{"compound": "Sn(NMe2)4 adsorbed on bare W(110)", "system": "coverage 0.88 per nm², intact", "method": "rev-vdW-DF2", "remark": "at best metastable, as a reacted form is lower in r2SCAN+rVV10", "shortest bond from adsorbate N to surface W [Å]": 2.23}